First-principles data

hydroxylated α-cristobalite SiO2(101) (4.9 single silanols/nm²), MoO2Cl2 adsorbed on a full inhibitor layer of (dimethylamino)trimethylsilane (bound by SiMe3(NMe2) + H* → SiC3H9* + C2H7N; 2.5 per nm²), less one molecule per cell,, 1.63 nm² cell, gas at 10 Pa by transition-state theory on HSE06-D3(BJ)//r²SCAN+rVV10 (remark: not checked against measurements; with estimated vibrations) -> log₁₀ of the equilibrium fractional surface coverage of the undissociated molecule at 400 °C, reactions excluded -7.8